LAK on r²SCAN geometries gives an O atom (bonded to 2 In and 1 Ga at 1.85 to 2.14 Å) in amorphous InGaO_x (In/Ga = 1/2) (defect-free, melt-quenched sample 1) (remark: such values missed their lab check; a learned potential made the glass) a ¹⁷O QCC (C_Q) of 3.89 MHz. r2SCAN meta-GGA gives a potassium interstitial defect (Kᵢ) in wurtzite OZn (space group P6₃mc) (most stable configuration on the diffusion path) (remark: a rival form or path lies close; not checked against measurements) a relaxation volume for q = +1, EF at the VBM of 20.6 Å^3 and a relaxation volume for q = +1, EF at the CBM of 22.2 Å^3. scalar-relativistic MP2 predicts that an isolated neutral Mo–Sn atom pair (CM-frame energies, classical scattering off the repulsive wall of the lowest electronic state found) (remark: not checked against measurements; less sure, as one determinant describes the pair poorly) has a diffusion cross section at 100 eV of 5.31 Å², a diffusion cross section at 300 eV of 3.34 Å², a diffusion cross section at 1000 eV of 1.87 Å² and a diffusion cross section at 3000 eV of 1.02 Å². r²SCAN + T-matrix and Boltzmann transport predicts that interstitial F in cubic BAs (space group F-43m) (charge +1, no free-carrier scattering, 1e20 defects/cm³, 300 K, relaxation-time approximation) (remark: this method missed its lab check on dopants that give free carriers; rough, as an atom is too loosely held to be harmonic; its structure depends on the supercell's size) has a cut-off frequency below which phonon modes account for 50% of the lattice heat conduction of 4.1 THz and a phonon MFP at 50% thermal conductivity accumulation of 250 nm. B2GP-PLYP-D3(BJ)//ωB97X-D3(BJ) gives the gas-phase dissociation ScOBr → ScO + Br (remark: not checked against measurements) a bond strength (BDE, 0 K) of 4.14 eV. CCSD(T)//ωB97X-D3(BJ) gives the gas-phase dissociative electron attachment e⁻ + AlCpMe2 → AlMe2⁻ + Cp (remark: not checked against measurements) a reaction threshold energy from thermochemistry at 0 K of 2.44 eV. r²SCAN+rVV10 predicts that Cl-covered Pd(110) at a coverage of 7.0 Cl atoms/nm², starting from the clean surface (0.86 nm² surface cell) (remark: from a provisional projection; its electronic state is in doubt; r2SCAN+rVV10's magnetism here may be an artefact) has an arithmetic mean of the Cl-Pd ICOHP over added Cl atoms bonded to 2 Pd of -1.94 eV and an avg. Cl-Pd bond order from ICOBI, added Cl on 2 Pd of 0.29. HSE06 hybrid DFT predicts that Cl on N's site in wurtzite AlN (space group P63mc) (charge -1, spin 1/2, about Cs symmetry, nucleus: Al with 4 N at 1.87 to 1.90 Å, 5.22 Å from the atom with the most spin, mean of 2 alike) (remark: the sign means little, as η is near 1) has an aluminum-27 nuclear quadrupole coupling eQV_zz/h of -2.46 MHz and a η of 0.93. RPBE//rev-vdW-DF2 gives the reaction Ta((CH3)3CN)(CH3NCH2)(N(CH3)2)2* → Ta((CH3)3CN)(N(CH3)2)2* + CH3NCH2* on Si-terminated TaSi2(10-12) (remark: this method puts whole depositions too far uphill) a reaction energy with each species adsorbed separately of -0.74 eV. optB88-vdW//rev-vdW-DF2 predicts that *HCN → *CH + *N on Mo₅Si₃(110) (Si-terminated) (remark: the same calculation in rev-vdW-DF2 missed its lab check) has an activation energy from the adsorbed reactant of 0.85 eV and an Ea,app (from the gas-phase reactant) of -0.70 eV. rev-vdW-DF2 gives CH3CHCH2 adsorbed on Ir(211) (remark: this method missed its lab check on binding energies) a free energy of adsorption with harmonic vibrational contributions at 200 °C and 10 Pa of -0.71 eV, a free energy of adsorption with harmonic vibrational contributions at 300 °C and 10 Pa of -0.45 eV and a free energy of adsorption with harmonic vibrational contributions at 400 °C and 10 Pa of -0.18 eV. r2SCAN meta-GGA gives an O atom (bonded to 1 In and 3 Zn; 3.07 Å from the defect) at an O vacancy holding one H (charge -1; as H on metal; the missing O was bonded to 2 In, 1 Ga and 1 Zn; nearest metals In at 2.1 Å, Zn at 2.1 Å, Ga at 2.1 Å, In at 2.2 Å and Zn at 3.3 Å) in amorphous In-Ga-Zn oxide (In:Ga:Zn = 2:1:3) (remark: such values missed their lab check; a learned potential made the glass; metals trap two of the electrons, and in HSE06 such forms are almost never as stable as charge +1; includes a lasting rearrangement of the glass) a ¹⁷O QCC (C_Q) of 1.75 MHz and a quadrupole asymmetry parameter η of 0.67. DD-r²SCAN predicts that a hydrogen interstitial defect (Hᵢ) in cubic diamond (C) (N↑ − N↓ equivalent to 1 μB at q = 0 and 0 μB at q = -1) has a configuration-coordinate difference ΔQ between the q = 0 and q = -1 equilibrium geometries of 0.26 amu^½ Å and a maximum atomic displacement between charge states 0 and -1 of 0.03 Å. ωB97X-D3(BJ) gives gaseous IrClBr3⁺ (singlet, cation of: tribromochloroiridium) a charge on the Ir atom from Hirshfeld population analysis (HPA) of 0.39 e, a charge on the Cl atom from Hirshfeld population analysis (HPA) of 0.10 e and a Hirshfeld partial charge on each bromine atom of 0.17 e. r2SCAN meta-GGA gives P42/nmc tetragonal ZrO₂ containing 12.5% titanium on the metal sites (polar-phase (111) in-plane lattice, ε∥ = -2%, this phase in its lowest-energy epitaxial orientation, single quasirandom Zr₂₈Ti₄O₆₄ supercell) (remark: the same calculation in r2SCAN+rVV10 missed its lab check; the tetragonal cell is distorted, and is tetragonal only on average) an average low-frequency dielectric constant at constant strain of 49.8, a static relative permittivity perpendicular to the film plane, strain held fixed, 4-fold axis inclined about 55° to the normal of 57.6, a smallest principal static relative permittivity, strain-clamped of 19.9, an intermediate principal component of the static permittivity tensor (clamped) of 52.3 and a largest principal static dielectric constant at fixed strain of 77.2. r²SCAN+rVV10 gives H2 adsorbed on a full inhibitor layer of pyrrole (bound by pyrrole + OH* → C4H4N* + H2O; 2.7 per nm²) on amorphous Al₂O₃ with 7.2 OH/nm² (1.11 nm² supercell) (remark: one patch of a glass that a learned potential made; the slab has a lower form) a shortest adsorbate–surface H–Al distance (H of the adsorbate, Al of the surface) of 2.55 Å and a net Bader charge of the adsorbed molecule of -0.01 e.